Computed values

Cu-In-Au compound Cu2In3Au2 (space group C2/m) by r2SCAN => energy of formation -0.1 eV per atom
Ba2TbSbO6 (space group Fm-3m) by PBEsol => energy of formation -2.8 eV per atom